First-principles data

TiNi₅Si (space group P4/mmm) by r²SCAN -> lattice constant a 3.625 Å, lattice constant c 6.237 Å
LaRuNiGa2 (space group P4/nmm) by HSE06 -> theoretical band gap 0.00 eV